Compound, System, Theory, Remark, Outward E_kin of AlF3 after escape (estimate for 12.31 eV recoil) [eV], Outward E_kin of AlF3 after escape (estimate for 12.99 eV recoil) [eV], Outward E_kin of AlF3 after escape (estimate for 18.16 eV recoil) [eV]
"a-Al2O3 with OH (reconstructed), OH → F at 5.4 nm⁻²", "recoil ejection of AlF from the surface, kick along the outward normal to the group AlF as a whole, which has 2 Al-O and 2 Al-F bonds to the surface and whose Al lies 1.39 Å below the highest atom, 1.11 nm² cell at 0 K", r²SCAN molecular dynamics, not checked against measurements; a learned potential made the glass, 0.55, 1.34, 5.55